compound	case	functional	remark	result
amorphous InGaZnO4 of low density (5.53 g/cm³)	Zn atom (bonded to 5 O at 1.93 to 2.26 Å), defect-free, quenched sample 5	r2SCAN	such values missed their lab check; a learned potential made the glass	⁶⁷Zn quadrupolar coupling constant C_Q 24.9 MHz; quadrupolar asymmetry parameter ηQ 0.68
a-InZnO (In:Zn = 1:3)	Zn atom (bonded to 4 O; 3.16 Å from the defect) at an O vacancy (charge +2; the missing O was bonded to 2 In and 2 Zn; nearest metals In at 2.1 Å, Zn at 2.6 Å, Zn at 2.6 Å, In at 2.7 Å and Zn at 3.2 Å)	LAK on r²SCAN geometries	such values missed their lab check; a learned potential made the glass; includes a lasting rearrangement of the glass; the sign means little, as η is near 1	⁶⁷Zn quadrupolar coupling constant C_Q 15.6 MHz
a-InGaZnO (In:Ga:Zn = 1:1:2)	Zn atom (bonded to 3 O; 3.37 Å from the defect) at an O vacancy holding one H (charge +1; as H on metal; the missing O was bonded to 2 Ga and 1 Zn; nearest metals Ga at 1.7 Å, Ga at 1.9 Å, Zn at 2.0 Å, In at 3.2 Å and Zn at 3.4 Å)	LAK on r²SCAN geometries	such values missed their lab check; a learned potential made the glass; the sign means little, as η is near 1	⁶⁷Zn quadrupolar coupling constant C_Q 48.5 MHz